First-principles data

Within GGA-PBEsol, the (110) facet of CoNi₂Cu₂Al₅ in P4mm (6.1 Å thick layer) is found to have a surface energy of 1.6 J/m2.
Within r²SCAN, the (001) surface of CuPSe in Pnma (10.7 Å film) is found to have a surface energy of 1.1 J/m2.
Within MACE-MPA-0 (machine-learned potential), the (112̄0) facet of Fe₂CoNi₃ in P3̄m1 (3.7 Å thick layer) is found to have a surface energy of 2.3 J/m2.
The (100) facet of LaPdAuGe₂ in P4/nmm (6.6 Å thick layer) was studied in vdW-DF-cx (remark: doubtful: it includes the strain energy of another functional's geometry), where its surface energy equals 1.4 J/m2.
Within LDA, the (112̄0) facet of Bi₂Sb₂Te₃ in R3̄m (8.7 Å thick layer) (remark: doubtful: it includes the strain energy of another functional's geometry) is found to have a surface energy of 0.5 J/m2.
Within HSE06, the (001) facet of YZr₂Ga in Cmcm (8.3 Å thick layer) (remark: doubtful: it includes the strain energy of another functional's geometry) is found to have a surface energy of 1.4 J/m2.
The (11-20) surface of Mg2CdZnTe4 in R3m (4.5 Å film) was studied in r²SCAN+SOC (remark: doubtful: it includes the strain energy of another functional's geometry), where its surface energy equals 0.3 J/m2.
Within LDA, the (100) surface of Ga3NPSb in Imm2 (3.7 Å film) is found to have a surface energy of 0.6 J/m2.
The (100) facet of Au₅Ag in Cmmm (12.4 Å thick layer) was studied in EAM (force field), where its surface energy equals 1.0 J/m2.
The (010) surface of MnFe2Ni3 in Amm2 (6.9 Å film) was studied in HISS (remark: doubtful: it includes the strain energy of another functional's geometry), where its surface energy equals 1.3 J/m2.
The (11-20) surface of KGdS2 in R-3m (6.1 Å film) was studied in r²SCAN, where its surface energy equals 0.8 J/m2.
The (110) facet of Mg₄ZrAg₅ in P4/mmm (6.8 Å thick layer) was studied in PET-OMat-S (machine-learned potential), where its surface energy equals 0.9 J/m2.
Within HSE06, the (110) facet of FrTlCl₃ in Fm3̄m (11.7 Å thick layer) is found to have a surface energy of 0.1 J/m2.
Within GGA-PBEsol, the (101̄0) facet of Hf₃IrAl₃Si₂ in P6̄2m (11.3 Å thick layer) is found to have a surface energy of 1.7 J/m2.
The (010) surface of Tm2Ni2Al in Immm (5.3 Å film) was studied in GGA-PBEsol, where its surface energy equals 1.6 J/m2.
The (110) facet of CaMg₂Y₃ in P4/mmm (7.9 Å thick layer) was studied in GGA-PBEsol, where its surface energy equals 0.9 J/m2.
The (010) facet of HgZn₄S₃Te₂ in Cm (6.1 Å thick layer) was studied in r²SCAN+rVV10+SOC (remark: doubtful: it includes the strain energy of another functional's geometry), where its surface energy equals 0.5 J/m2.
Within GGA-PBEsol, the (0001) facet of Ca₃Sn in P6₃/mmc (11.1 Å thick layer) is found to have a surface energy of 0.7 J/m2.
The (101̄0) facet of PdNiGe in P6̄2m (5.4 Å thick layer) was studied in r²SCAN+rVV10 (remark: doubtful: it includes the strain energy of another functional's geometry), where its surface energy equals 1.9 J/m2.
The (110) facet of NbPd₂ in I4/mmm (7.1 Å thick layer) was studied in HSE06 (remark: doubtful: it includes the strain energy of another functional's geometry), where its surface energy equals 1.9 J/m2.
Within HSE06, the (112̄0) facet of Y₄RuCu₂Zn in R3̄m (9.7 Å thick layer) (remark: doubtful: it includes the strain energy of another functional's geometry) is found to have a surface energy of 1.1 J/m2.
Within HSE06, the (101) surface of Ga-III in I4/mmm (9.5 Å film) (remark: doubtful: it includes the strain energy of another functional's geometry) is found to have a surface energy of 0.5 J/m2. Experimentally, Ga (Cmce) has a mean surface energy of 0.77 J/m² (293 K).
The (010) surface of BaO6Cl2 in Fdd2 (13.3 Å film) was studied in r²SCAN+rVV10 (remark: doubtful: it includes the strain energy of another functional's geometry), where its surface energy equals 0.3 J/m2.
Within EAM (force field), the (10-10) surface of WCo5 in P-62m (3.8 Å film) is found to have a surface energy of 2.1 J/m2.